Compound; Symmetry; Case; Functional; Surface energy [J/m2]
Zr₄Sb₂O; No. 139; (112) facet; r2SCAN meta-GGA; 0.83
Mo₃Li₂Se₄; No. 2; (010) facet; r2SCAN meta-GGA; 0.48